Computed values

InGaZnO4 (amorphous, low density, 4.75 g/cm³), Zn atom (neighbours O at 1.86, 1.87 and 1.94 Å; nearest metal Zn at 3.07 Å; 2.03 Å from the defect) at an O vacancy (charge +2; the missing O was bonded to 1 In and 3 Zn; nearest metals In at 2.0 Å, Zn at 2.0 Å, Zn at 2.3 Å, Zn at 3.1 Å and Zn at 3.2 Å) by LAK ΔSCF on r2SCAN geometries (remark: not checked against measurements; a learned potential made the glass; without the cell's charged background, about 0.2 eV higher per unit of positive charge) -> Zn 2p core-level shift (CLS) from the mean Zn binding energy in the pristine film 0.70 eV
In-Ga-Zn oxide (amorphous, 3:1:2 metal atomic ratio), Zn atom (neighbours O at 1.93, 1.95 and 2.04 Å; H at 1.63 Å; nearest metal Zn at 2.88 Å; 1.63 Å from the defect) at an O vacancy holding one H (charge -1; as H on metal; the missing O was bonded to 2 In, 1 Ga and 1 Zn; nearest metals Zn at 1.9 Å, Ga at 2.0 Å, In at 2.1 Å, In at 2.4 Å and Ga at 3.4 Å) by LAK ΔSCF on r2SCAN geometries (remark: not checked against measurements; a learned potential made the glass; it may ionize in a larger cell; metals trap two of the electrons, and in HSE06 such forms are almost never as stable as charge +1; without the cell's charged background, about 0.2 eV higher per unit of positive charge) -> Zn 2p core-level shift (CLS) from the mean Zn binding energy in the pristine film 0.49 eV
In-Ga-Zn oxide (amorphous, 1:1:2 metal atomic ratio), Zn atom (neighbours O at 2.05, 2.06, 2.07, 2.10 and 2.31 Å; nearest metal Zn at 2.82 Å), quenched, defect-free, sample ID 5 by HSE06 ΔSCF on r2SCAN geometries (remark: not checked against measurements; a learned potential made the glass) -> Zn 2p core-level shift (CLS) from the mean Zn binding energy in the pristine film 0.40 eV
In-Ga-Zn oxide (amorphous, 2:1:1 metal atomic ratio), Zn atom (neighbours O at 1.96, 2.00, 2.07 and 2.16 Å; H at 1.72 Å; nearest metal Zn at 2.81 Å; 1.72 Å from the defect) at interstitial H (charge -1; as H on metal; nearest metals Zn at 1.7 Å, Zn at 1.8 Å, In at 2.1 Å, In at 3.1 Å and In at 3.3 Å) by r2SCAN ΔSCF (remark: not checked against measurements; a learned potential made the glass; usually not the lowest form at this charge; without the cell's charged background, about 0.2 eV higher per unit of positive charge) -> Zn 2p core-level shift (CLS) from the mean Zn binding energy in the pristine film -0.10 eV
amorphous In-Zn oxide (In:Zn = 1:3), Zn atom (neighbours O at 1.94, 1.96 and 2.03 Å; H at 1.64 Å; nearest metal Zn at 2.79 Å; 1.64 Å from the defect) at an O vacancy holding two H (charge 0; as two H on metals; the missing O was bonded to 2 In and 2 Zn; nearest metals Zn at 1.9 Å, Zn at 2.3 Å, In at 2.4 Å, In at 2.6 Å and Zn at 2.7 Å) by HSE06 ΔSCF on r2SCAN geometries (remark: not checked against measurements; a learned potential made the glass; includes a lasting rearrangement of the glass) -> Zn 2p core-level shift (CLS) from the mean Zn binding energy in the pristine film 0.17 eV
In-Ga-Zn oxide (amorphous, 5:1:3 metal atomic ratio), Zn atom (neighbours O at 1.91, 1.98, 2.02 and 2.04 Å; nearest metal Zn at 2.99 Å; 3.75 Å from the defect) at interstitial H (charge +1; as a hydroxyl; nearest metals Zn at 2.4 Å, In at 2.5 Å, In at 2.8 Å, In at 3.0 Å and In at 3.1 Å) by HSE06 ΔSCF on r2SCAN geometries (remark: not checked against measurements; a learned potential made the glass; without the cell's charged background, about 0.2 eV higher per unit of positive charge) -> Zn 2p core-level shift (CLS) from the mean Zn binding energy in the pristine film 0.15 eV
a-HfO2/a-In3GaZn2O8 stack, Zn atom (bonded to 4 O at 1.96 to 2.00 Å and 1 Ag at 2.59 Å; bonded to the added Ag; 2.7 Å into the amorphous In3GaZn2O8 from the interface) at interstitial Ag (charge +1; 0.5 Å into the amorphous In3GaZn2O8 from the interface) in a stack by HSE06 ΔSCF (remark: atoms' shifts narrowly missed their lab check; one small model of the interface; includes a wider rearrangement of the stack; atoms move off their sites) -> XPS binding-energy shift of Zn 2p from the same atom's defect-free value 0.34 eV
amorphous In-Ga-Zn oxide (In:Ga:Zn = 1:3:6), Zn atom (neighbours O at 1.97, 2.04 and 2.12 Å; H at 1.58 Å; nearest metal Zn at 2.78 Å; 1.58 Å from the defect) at an O vacancy holding two H (charge 0; as two H on metals; the missing O was bonded to 1 Ga and 3 Zn; nearest metals Ga at 1.9 Å, Zn at 2.0 Å, Zn at 2.0 Å, Zn at 2.3 Å and Ga at 3.4 Å) by LAK ΔSCF on r2SCAN geometries (remark: not checked against measurements; a learned potential made the glass) -> Zn 2p core-level shift (CLS) from the mean Zn binding energy in the pristine film 0.88 eV
B4 zinc(II) oxide, defect pair of an oxygen-site vacancy and a lithium-on-zinc substitution (VO–LiZn), charge -1, atom: Zn with 3 O at 2.02 Å and 2 Zn at 2.67 to 2.68 Å, 1.7 Å from the defect by r2SCAN ΔSCF (remark: such values missed their lab check, which had only other elements) -> ΔBE(Zn 2p) vs. defect-free bulk -0.12 eV, initial-state Zn 2p binding-energy shift with respect to the pristine crystal 0.51 eV, ΔE_B(Zn 2p) due to final-state effects (vs. the pristine host) -0.63 eV
a-In-Zn-O (cation ratio In:Zn = 1:1), Zn atom (neighbours O at 1.93, 1.97 and 2.20 Å; H at 1.59 Å; nearest metal Zn at 2.78 Å; 1.59 Å from the defect) at an O vacancy holding one H (charge -1; as H on metal; the missing O was bonded to 2 In and 1 Zn; nearest metals In at 1.6 Å, In at 1.8 Å, Zn at 2.3 Å, In at 3.2 Å and In at 3.3 Å) by r2SCAN ΔSCF (remark: not checked against measurements; a learned potential made the glass; the structure isn't a minimum in HSE06; it may ionize in a larger cell; metals trap two of the electrons, and in HSE06 such forms are almost never as stable as charge +1; without the cell's charged background, about 0.2 eV higher per unit of positive charge) -> Zn 2p core-level shift (CLS) from the mean Zn binding energy in the pristine film 0.35 eV
amorphous In-Zn oxide (In:Zn = 1:5), Zn atom (neighbours O at 1.96, 2.02 and 2.03 Å; H at 1.66 Å; nearest metal Zn at 2.83 Å; 1.66 Å from the defect) at an O vacancy holding one H (charge +1; as H on metal; the missing O was bonded to 4 Zn; nearest metals Zn at 2.0 Å, Zn at 2.1 Å, Zn at 2.2 Å, Zn at 2.6 Å and Zn at 3.6 Å) by r2SCAN ΔSCF (remark: not checked against measurements; a learned potential made the glass; includes a lasting rearrangement of the glass; without the cell's charged background, about 0.2 eV higher per unit of positive charge) -> Zn 2p core-level shift (CLS) from the mean Zn binding energy in the pristine film 0.30 eV
In-Ga-Zn oxide (amorphous, 1:2:1 metal atomic ratio), Zn atom (neighbours O at 1.91, 1.94 and 2.00 Å; H at 1.71 Å; nearest metal Ga at 2.86 Å; 1.71 Å from the defect) at an O vacancy holding two H (charge +2; as one H on metal and a hydroxyl; the missing O was bonded to 1 Ga and 3 Zn; nearest metals Zn at 1.8 Å, Zn at 1.9 Å, Zn at 2.1 Å, Ga at 2.4 Å and In at 3.4 Å) by LAK ΔSCF on r2SCAN geometries (remark: not checked against measurements; a learned potential made the glass; without the cell's charged background, about 0.2 eV higher per unit of positive charge) -> Zn 2p core-level shift (CLS) from the mean Zn binding energy in the pristine film 0.38 eV
In-Ga-Zn oxide (amorphous, 1:1:4 metal atomic ratio), metal atom (of those within 4 Å) whose 1s level changes most at interstitial H (charge +1) by HSE06 ΔSCF on r2SCAN geometries (remark: not checked against measurements; a learned potential made the glass; without the cell's charged background, about 0.2 eV higher per unit of positive charge; some sites include a lasting rearrangement of the glass) -> Zn 2p XPS binding-energy shift from the element's average in the defect-free film (mean over 8 Zn-occupied sites) 0.09 eV, lower end of the range of Zn 2p binding-energy shifts ΔE_b at 8 Zn sites (zero at the Zn mean of the film without defects) -0.56 eV, Zn 2p core-level binding energy shift relative to the Zn average in the defect-free film (maximum over 8 sites where the atom is Zn) 0.86 eV
In-Ga-Zn oxide (amorphous, 1:3:2 metal atomic ratio), random atom, non-defective by r2SCAN ΔSCF (remark: not checked against measurements; a learned potential made the glass) -> ΔE_B(Zn 2p) relative to the Zn average in the defect-free film (mean of the 6 sites coordinated to 5 O) 0.00 eV
In-Ga-Zn oxide (amorphous, 4:2:3 metal atomic ratio), Zn atom (neighbours O at 1.90, 1.98 and 2.03 Å; H at 1.82 Å; nearest metal Zn at 3.02 Å; 1.82 Å from the defect) at an O vacancy holding one H (charge +1; as H on metal; the missing O was bonded to 2 In and 2 Zn; nearest metals Zn at 1.8 Å, Zn at 1.9 Å, In at 2.0 Å, In at 2.6 Å and In at 3.7 Å) by LAK ΔSCF on r2SCAN geometries (remark: not checked against measurements; a learned potential made the glass; without the cell's charged background, about 0.2 eV higher per unit of positive charge) -> Zn 2p core-level shift (CLS) from the mean Zn binding energy in the pristine film 0.33 eV
In-Ga-Zn oxide (amorphous, 5:1:6 metal atomic ratio), Zn atom (neighbours O at 2.02, 2.06, 2.06, 2.11 and 2.12 Å; nearest metal Zn at 2.81 Å), quenched, defect-free, sample ID 3 by r2SCAN ΔSCF (remark: not checked against measurements; a learned potential made the glass) -> Zn 2p core-level shift (CLS) from the mean Zn binding energy in the pristine film -0.14 eV
amorphous Ga-Zn oxide (Ga:Zn = 1:1), Zn atom (neighbours O at 1.90, 1.91, 1.91 and 2.35 Å; nearest metal Ga at 2.87 Å; 2.34 Å from the defect) at interstitial H (charge +1; as a hydroxyl; nearest metals Zn at 2.3 Å, Zn at 2.4 Å, Zn at 2.5 Å, Zn at 2.8 Å and Zn at 3.2 Å) by LAK ΔSCF on r2SCAN geometries (remark: not checked against measurements; a learned potential made the glass; without the cell's charged background, about 0.2 eV higher per unit of positive charge) -> Zn 2p core-level shift (CLS) from the mean Zn binding energy in the pristine film -0.18 eV
amorphous SiO2 on amorphous InGaZnO4 (model 2), Zn atom (bonded to 4 O at 1.86 to 2.05 Å; 6.5 Å into the amorphous InGaZnO4 from the interface) in a stack by PBEsol ΔSCF on HSE06 geometries (remark: atoms' shifts narrowly missed their lab check; one small model of the interface) -> ΔE_B(Zn 2p) referenced to the average line position inside the a-InGaZnO4 layer 0.03 eV, initial-state component of the zinc 2p chemical shift from the mean peak position inside the amorphous InGaZnO4 0.15 eV, final-state screening component of the Zn 2p XPS shift from the mean line in the bulk-like region of the amorphous InGaZnO4 -0.12 eV
In-Ga-Zn oxide (amorphous, 3:1:1 metal atomic ratio), Zn atom (neighbours O at 1.94, 2.00 and 2.00 Å; H at 1.93 Å; nearest metal In at 3.09 Å; 1.93 Å from the defect) at an O vacancy holding one H (charge +1; as H on metal; the missing O was bonded to 2 In and 2 Zn; nearest metals Zn at 2.0 Å, In at 2.1 Å, In at 2.4 Å, Zn at 2.6 Å and Zn at 3.1 Å) by HSE06 ΔSCF on r2SCAN geometries (remark: not checked against measurements; a learned potential made the glass; without the cell's charged background, about 0.2 eV higher per unit of positive charge) -> Zn 2p core-level shift (CLS) from the mean Zn binding energy in the pristine film 0.27 eV